First-principles data

compound	symmetry	functional	formation energy per atom [eV atom⁻¹]
hexagonal Ge2MoN4	P-6m2	r²SCANh	-0.3